r2SCAN+rVV10 predicts that polar orthorhombic (Pca21) HfO2 with Sc on 3.12% of the cation sites and F on 1.56% of the anion sites (stress-free, one quasi-random Hf31ScO63F cell) has a mean static permittivity (at fixed strain) of 20.7, a static permittivity along the long axis a (at fixed strain) of 18.5, a static permittivity along b (at fixed strain) of 22.3 and a static permittivity along the polar axis c (at fixed strain) of 21.3.
PBE0-D3(BJ)//ωB97X-D3(BJ) gives the reactant complex of the gas-phase abstraction Pt(CH3)2(cod) + Cl → Pt(CH2)(CH3)(cod) + HCl (doublet; cod: 1,5-cyclooctadiene) (remark: not checked against measurements) an enthalpy at 298 K relative to the separated reactants of -140.3 kJ/mol.
HSE06 ΔSCF on r2SCAN geometries gives N_{Si}-Al_{Si} in Si (charge 0, atom: Si with 1 N at 1.97 Å and 3 Si at 2.39 to 2.42 Å, 2.0 Å from the defect) (remark: such values missed their lab check; one k-point can split like atoms by about 0.3 eV; the frozen core may make Si's shifts 10 to 20% too large) a core-level Si 2p binding-energy shift (relative to the perfect crystal) of 1.24 eV.
r2SCAN meta-GGA predicts that an O atom (bonded to 3 In and 1 Zn at 2.01 to 2.20 Å) in amorphous phase of In-Ga-Zn-O with 2:1:2 cation stoichiometry (defect-free, melt-quenched sample 2) (remark: such values missed their lab check; a learned potential made the glass) has a quadrupole coupling C_Q of ¹⁷O of 0.79 MHz and a field-gradient asymmetry η of 0.82.
B3LYP-D4/C-PCM gives the second transition state in the aqueous cleavage of the Y-O bond of Y(OH)2(H2O)-OSi(OH)3 (a cluster model of a silicate of Y) by HF2⁻ (3 further explicit waters, etchant at 1 mol/L, a path on which the metal first binds the new group; at this point: Y-F forms) a Y-O distance (bond to the leaving group) of 2.164 Å, a magnitude of the imaginary frequency of 92 cm-1, a Y-F distance (forming bond) of 3.058 Å and an angle between the forming bond and the bond to the leaving group of 76 degrees.
r2SCAN+rVV10 predicts that a Pca2_1 ZrO2 (111) slab in vacuum (5 cation layers) (polar axis [001], H2O-covered surfaces (4 H2O/46 Å² each)) (remark: not checked against measurements) has a change from the bulk in the spacing between cation layers 1 and 2 (counted from the polarization's positive face) of 1.0 %, a change from the bulk in the spacing between cation layers 2 and 3 (counted from the polarization's positive face) of 0.7 %, a change from the bulk in the spacing between cation layers 3 and 4 (counted from the polarization's positive face) of 0.7 % and a change from the bulk in the spacing between cation layers 4 and 5 (counted from the polarization's positive face) of 0.2 %.
DFT (PBEsol) gives the band of the C-O stretch of CO bonded to Mo (the higher in wavenumber of 2 such; one mode per cell) at the reacting site after the step Mo(CO)6 → Mo(CO)5* + CO on α-cristobalite SiO2(101) surface with 4.9 single silanol groups per nm² (lateral cell size 1.6 nm²) (remark: such values missed their lab check in r2SCAN+rVV10; the product may have lower forms) a harmonic wavenumber of 2096 cm-1.
harmonic transition-state theory on RPBE//rev-vdW-DF2 gives the reaction CHCHCCHCH* → CHCHC* + C2H2* on Al-terminated θ-CuAl2(001) (remark: a much lower path may exist) a log10 of the forward rate constant in s⁻¹ (200 °C) of -3.6, a log10 of the forward rate constant in s⁻¹ (300 °C) of -0.7, a log10 of the forward rate constant in s⁻¹ (400 °C) of 1.3 and a log10 of the backward rate constant in s⁻¹ (300 °C, per site at unit coverages) of 3.1.
HSE06 ΔSCF gives the mean line of the regular Zn atoms inside the amorphous InGaZnO4 in a stack of amorphous Al2O3/amorphous InGaZnO4 heterostructure (remark: one small model of the interface) a core-level Zn 2p3/2 binding energy (from the valence band maximum of amorphous InGaZnO4, calibrated to one measured line) of 1019.09 eV.
r2SCAN meta-GGA predicts that PtAl2 [Fm-3m, #225] (cubic fluorite phase, [100] tensile loading, zero lateral and shear stresses) (remark: past the first instability in r2SCAN) has a strain energy (at 40% tensile strain) of 614.0 meV/atom, a strain energy (at 42.5% tensile strain) of 688.8 meV/atom, a strain energy (at 45% tensile strain) of 765.7 meV/atom, a strain energy (at 47.5% tensile strain) of 844.2 meV/atom, a strain energy (at 50% tensile strain) of 923.6 meV/atom and a strain energy (at 52.5% tensile strain) of 1003.6 meV/atom.
rev-vdW-DF2//r2SCAN+rVV10 gives the SiH2I2–graphene adsorption complex (freestanding sheet) (undissociated, 0.77 molecules/nm²) (remark: not checked against measurements) an adsorption energy (negative if bound) of -0.41 eV.
RPBE on rescaled rev-vdW-DF2 geometries gives Ge in place of one N atom 2.4 Å below the N-terminated ε-TaN(10-11) surface (remark: the same calculation in rev-vdW-DF2 missed its lab check on pure metals) a substitution energy (Ge taken from solid Ge, N returned to gaseous NH3 minus 3/2 H2) of 5.41 eV and a segregation energy (from the like site 4.8 Å deep, negative if this site is favored) of -0.35 eV.